Computed values

We ran MACE-MPA-0 (machine-learned potential) on Li16Ta2N8O (space group R-3) (+1.5% biaxial strain in the (0001) plane, other dimensions held) and found that its ΔE vs. the undeformed cell is 2.761 meV atom⁻¹ and its average in-plane stress (tensile positive) is 2.845 GPa.